DFT results

| crystal | symmetry | case | method | result |
|---|---|---|---|---|
| Zr9VO20 | P1 | - | r²SCAN+U | volume 11.6 Å³ per atom |
| La2GeI2 | P-3m1 | calculated at 300 K | r²SCAN+rVV10 | frequency below which heat is carried in 100 nm grains (50%) 47 cm-1; frequency below which heat is carried in 100 nm grains (90%) 124 cm-1 |
| Th(SO4)(OH)2 | Pnma | - | r2SCAN | rms displacement along one axis at 0 K (Th) 0.030 Å; rms displacement along one axis at 0 K (H) 0.154 Å; rms displacement along one axis at 0 K (S) 0.041 Å; rms displacement along one axis at 0 K (O) 0.066 Å |
| ScCrF6 | Fm-3m | - | r²SCAN+U | energy above hull 7 meV/atom; density 2.92 g/cm³ |